{"compound": "ZnPtCrO3", "space_group": "P1", "method": "r²SCAN+U", "net magnetization [μB per atom]": 0.00}
{"compound": "Hf₃P₄", "space_group": "#129", "method": "r²SCAN+rVV10", "ΔHf [eV atom⁻¹]": -1.21}
{"compound": "BaTi₂Sb₂", "space_group": "#139", "method": "r²SCAN", "volume per atom [Å³ per atom]": 28.2}
{"compound": "PbZrO3", "space_group": "Pbam", "method": "r²SCANh", "remark": "the crystal is unstable", "reaction energy for loss of solid PbO [eV per formula unit of PbO]": -0.20}